PuIn2 (Cmmm), +2.25% biaxial strain in the (100) plane, other dimensions held / HSEsol (remark: not the ground state) / magnetization M 0.00 μB per atom
Hf2TiCrN4 (P2/m) / r2SCAN / magnetization M 0.25 μB per atom